A Ga atom (bonded to 3 O and 1 H; to 4 O without the defect; 1.80 Å from the defect) at an O vacancy holding two H (charge +2; as one H on metal and a hydroxyl; the missing O was bonded to 2 Ga and 1 Zn; nearest metals Ga at 1.9 Å, Ga at 1.9 Å, Ga at 3.5 Å, Zn at 3.8 Å and Ga at 3.8 Å) in amorphous Ga-Zn oxide (Ga:Zn = 1:1) was studied in r2SCAN (remark: not checked against measurements; a learned potential made the glass; includes a lasting rearrangement of the glass; without the cell's charged background, about 0.2 eV higher per unit of positive charge; with the core hole its sign may differ), where its Ga 1s BE shift (initial state only) vs. mean Ga BE of the defect-free film equals 0.92 eV and its change in the atom's initial-state Ga 1s binding energy on introducing the defect equals 0.71 eV.
A Ga atom (bonded to 4 O; 3.31 Å from the defect) at an O vacancy holding one H (charge +1; as H on metal; the missing O was bonded to 2 In, 1 Ga and 1 Zn; nearest metals Ga at 1.9 Å, Zn at 2.1 Å, In at 2.3 Å, In at 2.7 Å and In at 3.2 Å) in amorphous In-Ga-Zn oxide (In:Ga:Zn = 3:2:1) was studied in r2SCAN (remark: not checked against measurements; a learned potential made the glass; without the cell's charged background, about 0.2 eV higher per unit of positive charge; with the core hole its sign may differ), where its Ga 1s BE shift (initial state only) vs. mean Ga BE of the defect-free film equals 0.00 eV and its change in the atom's initial-state Ga 1s binding energy on introducing the defect equals 0.10 eV.
Within r2SCAN, a Ga atom (neighbours O at 1.83, 1.85 and 1.95 Å; H at 1.52 Å; nearest metal Ga at 2.72 Å; 1.52 Å from the defect) at an O vacancy holding one H (charge -1; as H on metal; the missing O was bonded to 3 Ga; nearest metals Ga at 1.6 Å, Ga at 1.7 Å, Ga at 2.2 Å, Zn at 3.3 Å and Ga at 3.5 Å) in amorphous gallium zinc oxide with an atomic Ga:Zn ratio of 2:1 (remark: not checked against measurements; a learned potential made the glass; metals trap two of the electrons; without the cell's charged background, about 0.2 eV higher per unit of positive charge; with the core hole its sign may differ) is found to have a Ga 1s BE shift (initial state only) vs. mean Ga BE of the defect-free film of -0.36 eV and a change in the atom's initial-state Ga 1s binding energy on introducing the defect of -0.78 eV.
Within r2SCAN, a Ga atom (bonded to 4 O; to 5 O without the defect; 2.44 Å from the defect) at an O vacancy holding one H (charge -1; as H on metal; the missing O was bonded to 1 In and 2 Ga; nearest metals Ga at 1.8 Å, In at 2.1 Å, Ga at 2.4 Å, In at 3.0 Å and Ga at 3.6 Å) in amorphous In-Ga oxide (In:Ga = 1:2) (remark: not checked against measurements; a learned potential made the glass; it may ionize in a larger cell; metals trap two of the electrons, and in HSE06 such forms are almost never as stable as charge +1; without the cell's charged background, about 0.2 eV higher per unit of positive charge; with the core hole its sign may differ) is found to have a Ga 1s BE shift (initial state only) vs. mean Ga BE of the defect-free film of -0.03 eV and a change in the atom's initial-state Ga 1s binding energy on introducing the defect of 0.03 eV.
Within r2SCAN, a Ga atom (bonded to 4 O; 3.59 Å from the defect) at an O vacancy (charge 0; the missing O was bonded to 1 In and 2 Ga; nearest metals Ga at 1.4 Å, Ga at 1.5 Å, In at 3.3 Å, In at 3.4 Å and Ga at 3.5 Å) in amorphous In-Ga-Zn oxide (In:Ga:Zn = 1:2:1) (remark: not checked against measurements; a learned potential made the glass; includes a lasting rearrangement of the glass; with the core hole its sign may differ) is found to have a Ga 1s BE shift (initial state only) vs. mean Ga BE of the defect-free film of -0.20 eV and a change in the atom's initial-state Ga 1s binding energy on introducing the defect of 0.02 eV.
Within r2SCAN, a Ga atom (bonded to 4 O; 2.85 Å from the defect) at interstitial H (charge +1; as a hydroxyl; nearest metals In at 2.4 Å, In at 2.6 Å, In at 2.7 Å, Ga at 2.8 Å and Ga at 2.8 Å) in amorphous In-Ga-Zn-O (In:Ga:Zn = 4:1:1) (remark: not checked against measurements; a learned potential made the glass; includes a lasting rearrangement of the glass; without the cell's charged background, about 0.2 eV higher per unit of positive charge; with the core hole its sign may differ) is found to have a Ga 1s BE shift (initial state only) vs. mean Ga BE of the defect-free film of -0.10 eV and a change in the atom's initial-state Ga 1s binding energy on introducing the defect of -0.33 eV.
A Ga atom (bonded to 4 O; to 5 O without the defect; 2.15 Å from the defect) at an O vacancy with one H 2.3 Å away (charge -1; as H on metal; the missing O was bonded to 3 In and 1 Ga; the metals nearest to the vacant site are In at 1.9 Å, In at 1.9 Å, Ga at 2.1 Å, In at 2.6 Å and Ga at 3.6 Å) in amorphous InGaZnO4 was studied in r2SCAN (remark: not checked against measurements; a learned potential made the glass; it may ionize in a larger cell; metals trap two of the electrons, and in HSE06 such forms are almost never as stable as charge +1; without the cell's charged background, about 0.2 eV higher per unit of positive charge; with the core hole its sign may differ), where its Ga 1s BE shift (initial state only) vs. mean Ga BE of the defect-free film equals 0.61 eV and its change in the atom's initial-state Ga 1s binding energy on introducing the defect equals 0.29 eV.
Within r2SCAN, a Ga atom (bonded to 5 O; 2.49 Å from the defect) at interstitial H (charge +1; as a hydroxyl; nearest metals Ga at 2.5 Å, In at 2.7 Å, In at 2.8 Å, Ga at 3.1 Å and In at 3.1 Å) in amorphous indium gallium oxide with an atomic In:Ga ratio of 2:1 (remark: not checked against measurements; a learned potential made the glass; includes a lasting rearrangement of the glass; without the cell's charged background, about 0.2 eV higher per unit of positive charge; with the core hole its sign may differ) is found to have a Ga 1s BE shift (initial state only) vs. mean Ga BE of the defect-free film of -0.06 eV and a change in the atom's initial-state Ga 1s binding energy on introducing the defect of -0.11 eV.